Simulation summary

## (EtCp)Rh(COD)/H<sub>2</sub> thermal ALD process for Rh on Rh(211), doses: 10 Pa for 2 s then 100 Pa for 10 s, with 5 s purges, cod: 1,5-cyclooctadiene
a mean-field microkinetic model on r2SCAN+rVV10//rev-vdW-DF2 (worse than guessing on published processes) results
remark: this model missed its lab check; every site acts as a step edge in the model; the precursor already loosens a ligand as it lands; the model has no sink for the precursor's carbon, so any that stays limits growth; no sign that the precursor is stable; the slab's lower magnetic state isn't used
upper temperature limit of the ALD window (scanned from 50 to 400 °C): 400 °C

## thermal ALD of Ru on Ru(10-15) from Ru(dmbd)(CO)3, then O2, doses: 10 Pa for 2 s then 100 Pa for 10 s, with 5 s purges, dmbd: 2,3-dimethylbutadiene
a mean-field microkinetic model on optB88-vdW//rev-vdW-DF2 (worse than guessing on published processes) results
remark: this model missed its lab check; every site acts as a step edge in the model; the precursor already loosens a ligand as it lands; the model has no sink for the precursor's carbon, so any that stays limits growth; no sign that the precursor is stable; saturation is unsure, as dense layers rebuild the surface; the window has gaps
upper temperature limit of the ALD window (scanned from 50 to 400 °C): 400 °C